Within RPBE, substitutional Mo on Cu sites at the θ-CuAl2 (112)[1-10] symmetric tilt boundary (solute coverage 1.21 atoms/nm²) (remark: not checked against measurements; may include another fault beside the boundary; a lower structure may exist) is found to have a segregation energy relative to the equivalent site in bulk CuAl2 (negative if bound), most stable site of -0.84 eV.